Calculated properties

formula, space group, system, theory, result
Y3AlN, Pm-3m, (211) facet, DFT-r2SCAN, workfunction 2.9 eV
TiNi4Al3, R-3m, "(01-18) surface, slab: large", "learned potential, on a structure that it relaxed and DFT didn't", "H adsorption energy from a machine-learned potential (geometry optimized with that potential, not DFT) -0.79 eV; N adsorption energy from a machine-learned potential (geometry optimized with that potential, not DFT) -1.83 eV; hydrogen adsorption energy minus nitrogen adsorption energy from a machine-learning force field (MLFF), on an MLFF-optimised structure not optimised by DFT 1.04 eV"